Within RPBE ΔSCF on r2SCAN+rVV10 geometries, a surface Ir atom (bonded to 9 Ir, and to Cl of the adsorbate; 1.2 Å below the adsorbate-free surface's top heavy atom) beside intact adsorbed Si2Cl6 on Ir(111) surface with a 1/4 ML (2×2) oxygen overlayer in fcc hollow sites (coverage 0.98 per nm²) (remark: its lab check passed, but had no case like this; at best metastable, as a reacted form is lower) is found to have an Ir 4f7/2 core-level binding energy relative to EF (calibrated against one experimental peak) of 60.22 eV and an Ir 4f7/2 binding energy shift relative to the substrate peak of -0.59 eV.